Calculated properties

Within HSE06 hybrid DFT, a nanosheet of Bi2Pb2S5 (two monolayers stacked with a 180° twist, sulfur above deeper-lying sulfur) is found to have a theoretical VBM–CBM gap of 1.30 eV.